Simulation summary

[r2SCAN+rVV10] short-circuited Ru(0001)/HfO2(111)/Ru(0001) capacitor with a polar Pca2_1 film, 6 cation planes thick, hcp Ru strained to fit the film, abrupt single-domain model, polarization counted from cubic fluorite, with 1 O removed for each outermost cation at its top interface, polarized toward the top interface, at the interface that the polarization points away from (remark: not checked against measurements): number of contacts from film O to electrode Ru, normalized by interface area = 11.1 per nm², minimum distance between O in the film and Ru in the electrode = 1.99 Å, mean contact distance d(O_film–Ru_electrode) = 2.22 Å, number of contacts from film Hf to electrode Ru, normalized by interface area = 33.4 per nm², minimum distance between Hf in the film and Ru in the electrode = 2.94 Å, mean contact distance d(Hf_film–Ru_electrode) = 3.43 Å
[r2SCAN+rVV10] short-circuited Ru(0001)/Hf0.5Zr0.5O2(111)/Ru(0001) capacitor with a polar Pca2_1 film, 6 cation planes thick, ordered alloy, hcp Ru strained to fit the film, abrupt single-domain model, polarization counted from cubic fluorite, with Zr in place of all the outermost cations at its top interface, polarized toward the top interface, at the interface that the polarization points away from (remark: not checked against measurements): number of contacts from film O to electrode Ru, normalized by interface area = 11.0 per nm², minimum distance between O in the film and Ru in the electrode = 1.98 Å, mean contact distance d(O_film–Ru_electrode) = 2.18 Å, number of contacts from film Zr to electrode Ru, normalized by interface area = 17.7 per nm², minimum distance between Zr in the film and Ru in the electrode = 2.96 Å, mean contact distance d(Zr_film–Ru_electrode) = 3.44 Å